Ta-doped Σ13 (510)[001] symmetric tilt grain boundary of bcc Mo, substituting for Mo, 3.95 solute atoms per nm² / r2SCAN / minimum Ta–Mo separation 2.93 Å / minimum Ta-Ta distance 3.15 Å / Bader-analysis charge state of the tantalum solute (negative = electrons gained) 0.65 e / additional expansion perpendicular to the boundary plane vs. the clean boundary 0.08 Å